Computed values

With HSE06, we obtain for Be on C's site in 4H-SiC (P63mc) (site 2a at 0 0 0.19) (remark: further charges may be stable) a (4+/3+) CTL above the VBM of 0.75 eV, a (4+/3+) CTL below the CBM of 2.40 eV, a (3+/2+) CTL above the VBM of 0.87 eV, a (3+/2+) CTL below the CBM of 2.27 eV, a (2+/0) CTL above the VBM of 1.11 eV and a (2+/0) CTL below the CBM of 2.04 eV.

With DD-RSH-CAM, we obtain for H_i in orthorhombic BeGeN2 (#33) a (+/-) CTL above the VBM of 3.83 eV and a (+/-) CTL below the CBM of 1.84 eV.

With r²SCAN+rVV10 with HSE06 band edges, we obtain for F_Se in monoclinic In6Se7 (#11) (site 2e at 0.16 0.25 0.49) a (+/0) CTL above the VBM of 0.30 eV and a donor ionization energy (+/0) of 0.00 eV.

With r2SCAN, we obtain for the Sr_Hf–Al_Hf pair in orthorhombic hafnium oxide (#29) (remark: the host may rearrange around Al_Hf–Sr_Hf(-1)) a (-/3-) CTL above the VBM of 1.01 eV.